DFT results

Compound, Case, Theory, Zero-point vibrational energy [eV]
gaseous SiMe(NEt2)⁺, "doublet, cation of: (diethylamido)(methyl)silicon", ωB97X-D3(BJ), 4.838